{"formula": "trigonal Ca2YAgAsBr5", "sg": "P-3m1, no. 164", "xc": "r²SCAN+rVV10", "formation energy per atom [eV per atom]": -1.9}